Calculated properties

With OFR2, we obtain for a neutral Y-on-La antisite in La6YSe8 in I4/mmm (30-atom cell) a density of states within about 0.4 eV of the Fermi energy of 0.526 states/eV per atom.

With MACE-MPA-0 (machine-learned potential), we obtain for CdSn4Te5(110) in I4 (7.0 Å thick film) an E_surf of 0.17 J m-2.

With DFT-r2SCAN, we obtain for AuSn4Sb3 in Pmn21 a density of states within about 0.4 eV of the Fermi energy of 0.156 states/eV per atom.

Calculations on CdZn2SSe2(100) in I-4m2 (4.0 Å thick film) with DFT-r2SCAN yield an electron affinity χ of 3.30 eV.